Relaxed structures from a DFT study of an O vacancy holding one H in amorphous In-Sc oxide (In:Sc = 5:1)

They can include metastable forms and reference structures, such as a clean host or a free molecule. Learned potentials proposed many of the starting structures, and made any amorphous part.

A periodic cell (HIn50O89Sc10, charge -1), relaxed in r2SCAN:
150
Lattice="12.4882 0 0 0 12.4882 0 0 0 12.4882" pbc="T T T"
Sc 8.852 10.7 0.118
O 5.762 12.418 0.136
In 4.25 1.6 0.21
In 1.141 0.858 0.404
O 11.518 12.473 0.486
O 11.463 6.866 0.735
In 7.192 7.604 0.823
O 1.537 11.186 1.024
O 6.896 5.312 1.064
In 0.884 7.68 1.146
In 7.333 1.06 1.187
O 9.162 2.188 1.248
O 10.311 9.573 1.195
Sc 5.831 10.587 1.187
O 11.409 3.579 1.335
H 4.31 3.931 1.291
O 0.984 5.464 1.537
O 2.903 7.45 1.468
O 2.947 0.983 1.638
In 3.005 5.176 1.552
In 9.136 4.385 1.673
O 5.439 8.533 1.655
O 7.834 11.426 1.704
In 12.065 10.757 1.828
O 5.589 2.118 1.899
In 10.952 1.488 1.972
O 0.458 1.23 2.435
O 8.301 7.897 2.536
In 10.426 7.858 2.529
In 5.932 4.129 2.56
O 0.027 8.762 2.71
In 2.843 11.699 2.711
O 5.197 11.637 2.842
O 10.379 5.683 2.936
O 10.631 11.931 2.948
In 12.25 4.466 3.011
O 4.329 5.58 3.245
In 4.093 7.806 3.245
O 7.567 1.037 3.432
In 1.955 2.316 3.437
O 7.923 3.968 3.403
O 0.854 11.26 3.634
O 3.426 9.917 3.698
In 8.627 11.71 3.685
In 5.38 1.164 3.838
O 10.899 2.557 3.893
O 3.194 0.758 4.242
In 11.927 0.101 4.536
O 5.429 3.29 4.471
O 2.429 7.544 4.514
In 7.816 8.154 4.543
In 1.479 9.473 4.482
In 8.876 2.319 4.581
O 5.634 8.23 4.595
O 10.113 8.165 4.62
In 5.286 10.546 4.689
O 7.522 10.318 4.775
O 12.234 4.981 5.002
O 9.692 0.409 5.14
In 3.744 4.398 5.085
In 10.288 5.886 5.099
O 8.193 6.195 5.321
O 0.648 1.612 5.356
O 5.49 0.062 5.594
In 7.013 4.463 5.571
Sc 11.757 3.143 5.889
O 9.838 3.963 5.954
O 0.427 8.646 6.047
O 11.637 11.215 6.143
In 2.529 0.652 6.272
O 7.577 2.519 6.275
O 2.379 5.269 6.329
O 5.25 5.463 6.333
Sc 10.995 8.88 6.336
Sc 1.752 7.125 6.356
O 2.23 10.934 6.355
O 3.143 2.68 6.474
In 5.314 7.671 6.631
O 5.329 9.964 6.724
O 7.403 8.176 6.784
O 10.566 6.928 7.044
O 9.478 10.01 7.098
In 7.391 10.315 7.091
In 10.01 12.309 7.076
In 5.967 1.059 7.338
O 3.317 8.11 7.324
O 10.715 1.901 7.418
Sc 8.593 6.682 7.507
O 7.821 12.369 7.469
O 0.119 3.898 7.724
O 7.577 4.956 7.661
In 0.553 10.897 7.667
In 9.008 3.28 7.832
Sc 2.273 3.867 7.76
In 3.655 10.32 7.934
O 3.801 0.069 8.003
O 0.862 0.484 8.046
O 5.615 2.881 8.288
Sc 5.673 4.899 8.413
O 1.154 6.816 8.436
O 11.805 9.391 8.482
O 5.482 7.027 8.733
In 12.216 2.137 8.922
In 11.878 5.652 8.869
O 9.921 4.878 9.049
O 3.547 4.858 9.094
In 3.343 6.936 9.124
O 10.279 11.92 9.108
In 9.788 9.575 9.157
O 8.476 7.593 9.34
O 7.739 10.243 9.307
O 1.921 10.301 9.31
O 1.865 2.617 9.42
In 2.381 0.59 9.524
O 8.427 2.134 9.511
O 6.158 0.406 9.645
O 4.955 9.82 9.598
In 8.207 12.392 9.612
In 0.669 8.396 9.839
In 6.611 8.514 9.995
In 6.351 2.468 10.208
O 6.824 4.785 10.246
O 11.38 7.234 10.233
In 8.751 5.788 10.582
O 11.201 1.812 10.708
O 0.538 4.812 10.658
O 2.654 7.998 10.713
In 5.181 11.449 10.828
Sc 2.483 3.956 10.918
O 0.783 12.312 10.938
Sc 11.179 12.242 10.982
O 10.276 10.161 11.1
O 3.431 0.081 11.204
O 4.599 3.101 11.279
In 9.309 2.391 11.492
O 8.994 0.042 11.611
O 5.876 7.233 11.59
In 2.083 10.601 11.558
In 5.578 4.999 11.888
In 10.71 8.284 11.913
O 9.69 4.487 12.023
O 3.554 5.58 11.997
O 0.503 9.042 11.957
O 7.26 2.479 12.06
O 8.842 7.255 12.079
O 7.134 9.745 12.175
O 2.03 2.677 12.31
In 11.878 4.929 12.324
In 4.059 8.021 12.293
O 4.074 10.145 12.352

A periodic cell (HIn50O89Sc10, charge -1), relaxed in HSE06:
150
Lattice="12.4882 0 0 0 12.4882 0 0 0 12.4882" pbc="T T T"
Sc 8.86 10.698 0.122
O 5.757 12.435 0.128
In 4.231 1.607 0.214
In 1.147 0.822 0.409
O 11.519 12.443 0.489
O 11.466 6.875 0.726
In 7.158 7.6 0.817
O 6.633 5.41 1.046
O 1.536 11.173 1.036
In 0.885 7.705 1.141
In 7.338 1.08 1.183
O 9.219 2.138 1.232
O 10.308 9.562 1.181
Sc 5.841 10.616 1.176
O 11.456 3.599 1.403
H 4.056 3.769 1.444
O 2.912 7.47 1.448
In 3.021 5.211 1.544
O 1.004 5.506 1.539
O 2.953 0.967 1.643
O 5.428 8.573 1.649
O 7.847 11.464 1.692
In 9.337 4.283 1.761
In 12.067 10.74 1.838
O 5.603 2.149 1.885
In 10.976 1.444 1.998
O 0.465 1.187 2.424
In 5.938 4.152 2.542
O 8.297 7.873 2.517
In 10.424 7.864 2.53
O 0.01 8.763 2.689
In 2.832 11.705 2.719
O 5.207 11.657 2.846
O 10.461 5.701 2.971
O 10.64 11.907 2.97
In 12.375 4.499 3.05
In 4.093 7.831 3.236
O 7.954 3.965 3.334
O 4.311 5.599 3.262
O 7.566 1.047 3.43
In 1.901 2.293 3.471
O 0.855 11.24 3.649
O 3.441 9.952 3.716
In 8.618 11.719 3.675
In 5.372 1.184 3.814
O 10.866 2.531 3.899
O 3.183 0.772 4.246
O 5.45 3.323 4.451
O 2.454 7.589 4.536
In 7.811 8.157 4.515
In 11.921 0.052 4.563
In 8.869 2.3 4.584
O 5.633 8.241 4.586
O 10.087 8.193 4.604
In 1.522 9.513 4.557
In 5.302 10.575 4.684
O 7.518 10.326 4.757
O 12.226 4.96 5.039
O 9.675 0.384 5.147
In 3.781 4.436 5.092
In 10.293 5.887 5.109
O 8.19 6.198 5.295
O 0.621 1.575 5.363
O 5.49 0.113 5.588
In 7.038 4.478 5.57
Sc 11.731 3.128 5.882
O 9.829 3.963 5.954
O 0.405 8.607 6.023
O 11.631 11.2 6.173
In 2.536 0.657 6.278
O 7.585 2.539 6.265
O 2.404 5.286 6.321
O 5.281 5.469 6.332
Sc 10.981 8.88 6.321
O 3.117 2.699 6.438
Sc 1.754 7.129 6.362
O 2.201 10.925 6.369
In 5.3 7.688 6.611
O 5.322 9.991 6.71
O 7.379 8.189 6.758
O 10.509 6.954 7.011
O 9.467 10.003 7.097
In 7.388 10.314 7.085
In 10.006 12.307 7.081
In 6.045 1.108 7.298
O 3.32 8.11 7.329
O 10.704 1.9 7.415
Sc 8.566 6.724 7.49
O 7.826 12.363 7.469
O 0.115 3.886 7.734
Sc 2.268 3.874 7.741
O 7.604 4.966 7.66
In 0.543 10.9 7.702
In 9.027 3.302 7.843
In 3.653 10.331 7.939
O 3.744 0.058 8.005
O 0.833 0.472 8.074
O 5.649 2.884 8.29
Sc 5.695 4.903 8.399
O 1.154 6.793 8.442
O 11.807 9.382 8.489
O 5.484 7.027 8.704
In 12.209 2.127 8.911
In 11.916 5.605 8.945
O 9.958 4.843 9.108
O 3.559 4.851 9.077
In 3.352 6.921 9.11
In 9.789 9.594 9.147
O 10.271 11.906 9.103
O 8.472 7.583 9.337
O 7.739 10.237 9.294
O 1.918 10.277 9.311
O 1.869 2.619 9.385
In 2.362 0.599 9.532
O 8.435 2.14 9.5
O 6.171 0.416 9.64
O 4.971 9.852 9.585
In 8.206 12.391 9.612
In 0.682 8.384 9.84
In 6.604 8.516 9.961
In 6.364 2.467 10.218
O 6.823 4.795 10.243
O 11.419 7.211 10.258
In 8.755 5.769 10.592
O 11.201 1.788 10.689
O 0.532 4.769 10.702
O 2.677 7.974 10.692
In 5.169 11.478 10.815
Sc 2.484 3.916 10.914
O 0.779 12.287 10.945
Sc 11.17 12.231 10.988
O 10.269 10.13 11.094
O 3.428 0.09 11.187
O 4.625 3.1 11.294
In 9.332 2.388 11.481
O 9.017 0.016 11.583
O 5.836 7.289 11.55
In 2.07 10.608 11.558
In 5.516 5.056 11.817
In 10.679 8.258 11.905
O 0.54 9.034 11.943
O 7.309 2.448 12.044
O 3.501 5.533 11.981
O 9.706 4.475 12.078
O 8.81 7.235 12.068
O 2.036 2.59 12.246
O 7.145 9.757 12.21
In 4.053 8.082 12.285
O 4.063 10.178 12.331
In 11.889 4.946 12.365

A periodic cell (HIn50O89Sc10, charge +1), relaxed in r2SCAN:
150
Lattice="12.4882 0 0 0 12.4882 0 0 0 12.4882" pbc="T T T"
Sc 8.873 10.739 0.11
O 5.866 12.412 0.095
In 4.399 1.471 0.18
In 1.146 0.715 0.37
H 0.826 3.122 0.36
O 11.536 12.44 0.458
O 11.423 6.943 0.736
In 7.201 7.65 0.793
O 1.568 11.122 1.011
O 11.794 3.446 1.058
O 6.894 5.286 1.108
In 0.887 7.726 1.131
In 7.392 1.121 1.186
O 9.211 2.299 1.232
O 10.293 9.594 1.18
Sc 5.877 10.612 1.186
O 2.96 0.984 1.52
O 2.909 7.444 1.489
In 8.942 4.482 1.611
O 0.874 5.578 1.585
O 5.456 8.563 1.654
O 7.855 11.468 1.692
In 2.833 5.148 1.82
In 12.064 10.744 1.831
In 11.006 1.516 1.891
O 5.541 2.246 1.871
O 0.504 1.186 2.418
O 8.305 7.867 2.521
In 10.427 7.865 2.502
In 5.968 4.154 2.661
O 0.021 8.781 2.709
In 2.866 11.7 2.682
O 10.291 5.63 2.837
O 5.199 11.683 2.805
In 12.081 4.437 2.886
O 10.658 11.966 2.922
O 4.363 5.491 3.216
In 4.113 7.84 3.232
In 2.036 2.315 3.274
O 7.58 1.086 3.387
O 7.921 3.997 3.457
O 0.896 11.257 3.613
O 3.464 9.931 3.694
In 8.66 11.747 3.668
In 5.405 1.181 3.823
O 10.925 2.644 3.759
O 3.22 0.794 4.18
In 11.982 0.108 4.499
In 8.927 2.361 4.55
O 5.451 3.259 4.534
O 2.466 7.535 4.499
In 7.837 8.156 4.525
In 1.51 9.479 4.477
O 10.149 8.109 4.606
O 5.66 8.208 4.573
O 7.543 10.335 4.731
In 5.316 10.569 4.668
O 12.253 4.972 4.884
O 9.742 0.468 5.098
In 10.309 5.873 5.059
In 3.805 4.359 5.188
O 0.683 1.652 5.288
O 8.224 6.197 5.33
O 5.509 0.075 5.572
In 7.065 4.46 5.619
Sc 11.83 3.168 5.853
O 9.887 3.952 5.925
O 0.464 8.66 6.052
O 11.67 11.235 6.128
In 2.538 0.657 6.229
O 7.63 2.519 6.281
Sc 1.785 7.129 6.344
Sc 11.026 8.854 6.329
O 2.246 10.943 6.334
O 2.425 5.27 6.372
O 5.296 5.463 6.351
O 3.138 2.683 6.498
In 5.345 7.684 6.613
O 5.356 9.97 6.696
O 7.428 8.195 6.755
O 10.614 6.889 7.048
O 9.504 10.006 7.049
In 10.043 12.331 7.036
In 7.415 10.332 7.062
In 6.012 1.083 7.305
O 3.35 8.115 7.303
O 10.763 1.906 7.392
O 7.856 12.381 7.444
Sc 8.614 6.71 7.471
O 0.175 3.892 7.702
O 7.631 4.969 7.703
In 0.573 10.867 7.661
In 9.067 3.268 7.826
Sc 2.301 3.876 7.817
In 3.679 10.326 7.898
O 3.828 0.063 7.97
O 0.901 0.476 8.026
O 5.617 2.898 8.276
Sc 5.715 4.915 8.434
O 1.18 6.827 8.421
O 11.809 9.35 8.494
O 5.516 7.031 8.719
In 11.899 5.655 8.804
In 12.249 2.125 8.902
O 9.994 4.797 9.092
In 3.382 6.988 9.11
In 9.788 9.631 9.117
O 10.29 11.913 9.073
O 3.554 4.89 9.213
O 8.503 7.595 9.32
O 1.95 10.214 9.298
O 7.73 10.252 9.286
In 2.432 0.591 9.486
O 8.429 2.143 9.508
O 1.9 2.616 9.482
O 6.172 0.402 9.626
O 4.945 9.772 9.591
In 8.227 12.41 9.591
In 0.675 8.341 9.861
In 6.629 8.496 9.987
In 6.348 2.457 10.193
O 6.822 4.77 10.265
O 11.427 7.097 10.336
In 8.768 5.782 10.527
O 11.212 1.793 10.666
O 0.625 4.846 10.652
O 2.671 7.839 10.813
In 5.212 11.421 10.783
Sc 2.487 4.006 10.938
Sc 11.191 12.243 10.943
O 0.816 12.283 10.9
O 10.265 10.175 11.074
O 3.459 0.073 11.184
O 4.544 3.013 11.291
In 9.341 2.42 11.464
In 2.106 10.568 11.515
O 9.02 0.08 11.597
O 5.832 7.182 11.606
In 5.607 4.946 11.917
In 10.664 8.307 11.88
O 0.512 9.05 11.921
O 9.683 4.516 12.033
O 8.817 7.228 12.048
O 7.261 2.521 12.059
In 11.797 5.09 12.204
O 7.163 9.728 12.176
O 4.111 10.182 12.339
O 1.648 2.77 12.412
O 3.599 5.218 12.386
In 4.089 8.072 12.359

A periodic cell (HIn50O89Sc10, charge +1), relaxed in HSE06:
150
Lattice="12.4882 0 0 0 12.4882 0 0 0 12.4882" pbc="T T T"
Sc 8.89 10.74 0.113
O 5.856 12.409 0.089
In 4.397 1.466 0.188
In 1.142 0.701 0.391
H 0.847 3.104 0.362
O 11.533 12.441 0.468
O 11.435 6.926 0.707
In 7.206 7.685 0.775
O 1.561 11.125 1.027
O 11.822 3.441 1.084
O 6.878 5.25 1.101
In 0.882 7.725 1.14
In 7.393 1.126 1.194
O 9.222 2.296 1.235
O 10.288 9.585 1.159
Sc 5.886 10.63 1.176
O 2.964 0.973 1.526
O 2.914 7.452 1.476
In 8.926 4.474 1.609
O 0.882 5.591 1.64
O 5.448 8.582 1.642
O 7.874 11.504 1.683
In 2.837 5.175 1.825
In 12.059 10.732 1.846
In 11.014 1.516 1.902
O 5.547 2.24 1.873
O 0.506 1.176 2.43
O 8.3 7.862 2.507
In 10.421 7.862 2.488
In 5.959 4.147 2.665
O 12.467 8.773 2.674
In 2.856 11.703 2.692
O 10.277 5.625 2.823
O 5.216 11.689 2.811
In 12.068 4.448 2.897
O 10.668 11.961 2.937
O 4.357 5.476 3.215
In 4.112 7.876 3.222
In 2.036 2.303 3.279
O 7.582 1.094 3.394
O 7.91 3.995 3.457
O 0.898 11.233 3.625
O 3.486 9.967 3.715
In 8.662 11.763 3.666
In 5.4 1.181 3.815
O 10.921 2.646 3.759
O 3.213 0.783 4.193
In 11.991 0.089 4.507
In 8.935 2.366 4.54
O 5.452 3.256 4.536
O 2.502 7.585 4.52
In 7.833 8.159 4.507
O 10.129 8.107 4.586
O 5.662 8.214 4.564
In 1.569 9.537 4.58
O 7.551 10.343 4.721
In 5.341 10.592 4.672
O 12.226 4.965 4.886
O 9.737 0.472 5.099
In 10.296 5.881 5.059
In 3.815 4.352 5.198
O 0.665 1.634 5.307
O 8.214 6.204 5.321
O 5.519 0.111 5.581
In 7.075 4.473 5.611
Sc 11.815 3.166 5.852
O 9.881 3.956 5.921
O 0.44 8.603 6.013
O 11.67 11.239 6.139
In 2.541 0.662 6.245
O 7.65 2.539 6.272
O 5.309 5.457 6.349
Sc 1.789 7.123 6.338
Sc 11.018 8.843 6.315
O 2.209 10.925 6.346
O 2.433 5.269 6.364
O 3.118 2.687 6.498
In 5.332 7.689 6.595
O 7.403 8.201 6.74
O 5.352 9.988 6.691
O 10.568 6.91 7.023
In 10.052 12.34 7.032
O 9.501 9.99 7.05
In 7.418 10.322 7.069
In 6.144 1.155 7.236
O 3.352 8.112 7.306
O 10.752 1.918 7.392
O 7.88 12.367 7.44
Sc 8.594 6.734 7.46
O 0.165 3.893 7.713
O 7.643 4.972 7.699
In 0.556 10.894 7.693
In 9.085 3.295 7.834
Sc 2.287 3.876 7.811
In 3.673 10.325 7.907
O 3.734 0.023 7.99
O 0.855 0.477 8.063
O 5.651 2.893 8.271
Sc 5.732 4.911 8.428
O 1.181 6.817 8.418
O 11.823 9.364 8.477
O 5.505 7.019 8.7
In 12.23 2.131 8.899
In 11.92 5.644 8.858
O 10.013 4.798 9.118
In 3.379 6.962 9.092
In 9.812 9.655 9.109
O 10.292 11.913 9.066
O 3.546 4.873 9.205
O 8.467 7.565 9.321
O 1.944 10.204 9.311
O 7.75 10.237 9.281
In 2.396 0.596 9.505
O 8.43 2.146 9.493
O 1.888 2.622 9.477
O 6.189 0.396 9.619
O 4.97 9.793 9.582
In 8.231 12.404 9.588
In 0.696 8.351 9.849
In 6.617 8.483 9.952
In 6.347 2.44 10.193
O 6.809 4.766 10.274
O 11.434 7.157 10.288
In 8.755 5.77 10.527
O 11.203 1.789 10.657
O 0.611 4.852 10.688
O 2.702 7.813 10.79
In 5.187 11.447 10.765
Sc 2.486 3.989 10.939
O 0.814 12.274 10.926
Sc 11.182 12.246 10.953
O 10.276 10.161 11.07
O 3.455 0.094 11.18
O 4.561 3.003 11.301
In 9.338 2.408 11.457
In 2.091 10.572 11.531
O 9.044 0.062 11.572
O 5.829 7.198 11.608
In 5.594 4.96 11.915
In 10.66 8.289 11.868
O 0.557 9.03 11.916
O 7.282 2.47 12.043
O 9.68 4.499 12.039
O 8.819 7.209 12.043
In 11.788 5.059 12.237
O 7.186 9.729 12.223
In 4.087 8.096 12.345
O 4.1 10.191 12.315
O 1.643 2.738 12.392
O 3.59 5.174 12.394

A periodic cell (HIn50O89Sc10, charge +1), relaxed in r2SCAN:
150
Lattice="12.4882 0 0 0 12.4882 0 0 0 12.4882" pbc="T T T"
In 4.204 1.579 0.132
Sc 8.839 10.726 0.084
O 5.745 12.469 0.144
In 1.112 0.824 0.361
O 11.516 12.458 0.46
O 11.418 6.886 0.729
In 7.193 7.583 0.825
O 1.535 11.191 0.994
O 6.943 5.298 1.093
In 0.878 7.671 1.097
In 7.275 1.129 1.166
O 9.139 2.179 1.231
O 11.354 3.557 1.21
O 10.297 9.582 1.18
Sc 5.84 10.623 1.19
O 0.883 5.462 1.548
O 2.89 7.413 1.5
O 2.955 0.955 1.621
In 9.14 4.381 1.628
In 2.877 5.128 1.744
O 5.463 8.547 1.663
O 7.824 11.453 1.673
In 12.06 10.739 1.781
In 10.931 1.462 1.933
O 5.466 2.296 1.854
O 0.457 1.318 2.374
O 8.32 7.852 2.525
In 10.442 7.86 2.515
In 6.033 4.168 2.637
O 0.046 8.756 2.685
In 2.859 11.673 2.686
O 5.189 11.671 2.832
In 12.147 4.357 2.925
O 10.646 11.94 2.925
O 10.421 5.659 2.974
In 2.096 2.3 3.211
O 4.37 5.483 3.182
In 4.119 7.819 3.238
O 7.529 1.086 3.381
O 7.996 3.99 3.404
O 0.876 11.248 3.587
In 8.618 11.751 3.646
O 3.442 9.911 3.687
In 5.367 1.194 3.816
O 10.926 2.639 3.834
O 3.202 0.793 4.223
In 1.471 9.429 4.404
In 11.966 0.052 4.509
In 8.886 2.357 4.547
O 5.463 3.3 4.52
O 2.491 7.526 4.525
In 7.829 8.167 4.523
O 10.132 8.137 4.612
O 5.652 8.216 4.59
O 7.532 10.338 4.734
In 5.298 10.571 4.682
O 12.377 4.878 4.956
O 9.722 0.461 5.092
In 3.765 4.384 5.143
In 10.254 5.892 5.091
O 0.638 1.578 5.338
H 0.811 5.067 5.344
O 8.164 6.191 5.318
O 5.506 0.084 5.564
In 6.997 4.471 5.636
Sc 11.74 3.002 5.925
O 9.916 3.984 5.937
O 0.465 8.623 6.012
O 2.138 5.241 6.136
O 11.66 11.197 6.131
In 2.51 0.686 6.249
O 7.64 2.545 6.267
Sc 11.027 8.88 6.324
O 5.188 5.481 6.363
Sc 1.844 7.221 6.412
O 2.242 10.955 6.374
O 3.104 2.753 6.481
In 5.365 7.701 6.64
O 5.351 9.984 6.712
O 7.442 8.199 6.754
O 10.601 6.9 7.012
In 10.018 12.3 7.029
O 9.501 10.015 7.056
In 7.413 10.329 7.066
In 5.963 1.046 7.327
O 10.726 1.885 7.42
O 3.385 8.137 7.365
O 7.841 12.384 7.434
Sc 8.608 6.703 7.498
O 0.116 3.886 7.694
O 7.581 4.982 7.67
In 0.569 10.896 7.686
In 9.027 3.294 7.825
Sc 2.246 3.944 7.782
In 3.684 10.366 7.928
O 3.823 0.116 7.966
O 0.884 0.491 8.046
O 5.644 2.892 8.247
O 1.203 6.794 8.426
Sc 5.68 4.906 8.45
O 11.822 9.349 8.464
O 5.553 7.047 8.737
In 11.889 5.652 8.832
In 12.237 2.135 8.938
O 9.936 4.879 9.026
O 3.552 4.918 9.107
In 9.8 9.606 9.123
O 10.302 11.912 9.066
In 3.444 7.015 9.178
O 8.514 7.62 9.316
O 1.941 10.208 9.32
O 7.745 10.254 9.274
O 1.89 2.652 9.39
In 2.422 0.637 9.501
O 8.439 2.136 9.496
O 6.17 0.385 9.628
O 4.94 9.788 9.613
In 8.228 12.398 9.574
In 0.692 8.353 9.853
In 6.648 8.53 10.035
In 6.368 2.443 10.17
O 6.842 4.793 10.233
O 11.429 7.158 10.283
In 8.755 5.809 10.54
O 0.569 4.777 10.646
O 11.203 1.812 10.699
O 2.651 7.825 10.848
In 5.229 11.42 10.834
Sc 2.502 3.947 10.944
Sc 11.18 12.239 10.947
O 0.788 12.314 10.889
O 10.269 10.171 11.078
O 3.447 0.032 11.156
O 4.618 3.069 11.211
In 9.31 2.399 11.475
In 2.095 10.615 11.528
O 8.998 0.056 11.575
O 5.839 7.189 11.613
In 5.662 4.917 11.915
In 10.689 8.299 11.888
O 0.503 9.048 11.939
O 7.249 2.548 12.045
O 9.658 4.516 11.984
O 8.8 7.302 12.024
O 7.088 9.798 12.107
In 11.829 4.981 12.246
O 2.086 2.586 12.27
O 3.642 5.263 12.329
In 4.091 8.06 12.378
O 4.079 10.17 12.381

A periodic cell (HIn50O89Sc10, charge +1), relaxed in HSE06:
150
Lattice="12.4882 0 0 0 12.4882 0 0 0 12.4882" pbc="T T T"
In 4.227 1.567 0.124
Sc 8.846 10.717 0.09
O 5.753 12.453 0.143
In 1.123 0.805 0.354
O 11.522 12.457 0.469
O 11.421 6.893 0.728
In 7.183 7.587 0.811
O 1.53 11.185 1.012
O 6.867 5.314 1.072
In 0.875 7.674 1.085
In 7.289 1.123 1.176
O 9.177 2.138 1.218
O 11.333 3.597 1.248
O 10.31 9.577 1.172
Sc 5.848 10.627 1.192
O 2.887 7.424 1.483
O 2.985 0.916 1.597
In 9.183 4.334 1.623
O 0.885 5.472 1.574
O 5.448 8.553 1.654
O 7.838 11.468 1.673
In 2.879 5.152 1.753
In 12.054 10.748 1.783
O 5.479 2.283 1.863
In 10.961 1.458 1.957
O 0.493 1.385 2.331
O 8.303 7.866 2.512
In 10.422 7.867 2.51
In 6.04 4.168 2.623
O 0.044 8.758 2.661
In 2.845 11.674 2.712
O 5.191 11.658 2.848
In 12.145 4.388 2.946
O 10.66 11.95 2.945
O 10.433 5.685 2.999
In 2.186 2.32 3.092
O 4.37 5.487 3.181
In 4.118 7.831 3.23
O 8.017 3.976 3.342
O 7.535 1.088 3.385
O 0.861 11.238 3.599
O 3.419 9.918 3.702
In 8.615 11.76 3.65
In 5.381 1.196 3.825
O 10.921 2.641 3.839
O 3.194 0.814 4.204
In 1.434 9.377 4.337
In 8.893 2.363 4.539
O 5.482 3.32 4.508
O 2.488 7.518 4.507
In 7.815 8.18 4.507
In 11.955 0.015 4.552
O 5.638 8.232 4.589
O 10.109 8.175 4.589
O 7.526 10.348 4.729
In 5.292 10.581 4.691
O 12.421 4.843 4.958
O 9.708 0.453 5.1
In 3.786 4.389 5.145
In 10.226 5.913 5.095
H 0.849 5.035 5.334
O 8.138 6.198 5.298
O 0.59 1.527 5.401
O 5.489 0.104 5.576
In 7 4.481 5.649
Sc 11.74 3.001 5.926
O 9.953 4.019 5.946
O 0.45 8.607 5.969
O 2.173 5.249 6.144
In 2.494 0.697 6.229
O 7.687 2.593 6.244
O 11.635 11.188 6.167
Sc 11.015 8.893 6.313
O 5.201 5.479 6.369
Sc 1.836 7.222 6.399
O 2.234 10.998 6.421
O 3.097 2.751 6.462
In 5.352 7.707 6.631
O 7.416 8.209 6.74
O 5.341 9.999 6.713
O 10.541 6.946 6.971
In 9.993 12.314 7.038
O 9.484 10.011 7.063
In 7.405 10.329 7.071
In 5.892 1.003 7.386
O 10.713 1.893 7.422
O 3.378 8.129 7.354
O 7.811 12.381 7.446
Sc 8.587 6.739 7.492
O 0.127 3.875 7.715
O 7.594 5 7.682
In 0.562 10.907 7.703
In 9.04 3.315 7.821
Sc 2.251 3.929 7.774
In 3.674 10.373 7.931
O 3.815 0.135 7.975
O 0.861 0.481 8.098
O 5.675 2.886 8.25
Sc 5.691 4.905 8.444
O 1.193 6.789 8.42
O 11.827 9.357 8.465
O 5.538 7.044 8.722
In 12.228 2.122 8.929
In 11.929 5.609 8.908
O 9.964 4.876 9.05
O 3.556 4.905 9.096
In 9.805 9.635 9.117
O 10.289 11.91 9.067
In 3.434 6.992 9.152
O 8.497 7.61 9.324
O 1.944 10.205 9.329
O 7.747 10.25 9.279
O 1.896 2.651 9.387
In 2.412 0.641 9.509
O 8.452 2.146 9.492
O 6.173 0.398 9.646
O 4.96 9.817 9.597
In 8.221 12.403 9.575
In 0.704 8.357 9.846
In 6.636 8.527 10.013
In 6.393 2.462 10.179
O 6.827 4.795 10.246
O 11.465 7.157 10.295
In 8.747 5.79 10.537
O 11.208 1.792 10.689
O 0.564 4.757 10.691
O 2.674 7.812 10.817
In 5.215 11.432 10.831
O 0.789 12.293 10.912
Sc 2.51 3.917 10.951
Sc 11.174 12.232 10.957
O 3.448 0.039 11.145
O 10.272 10.146 11.078
O 4.647 3.071 11.229
In 9.326 2.376 11.472
In 2.085 10.617 11.538
O 9.018 0.024 11.555
O 5.819 7.216 11.599
In 5.618 4.962 11.899
In 10.672 8.276 11.878
O 0.538 9.035 11.93
O 7.286 2.489 12.04
O 9.658 4.497 11.989
O 8.799 7.267 12.027
O 7.107 9.777 12.152
O 2.113 2.544 12.254
In 11.824 4.99 12.275
O 3.603 5.235 12.328
In 4.08 8.086 12.364
O 4.073 10.177 12.361
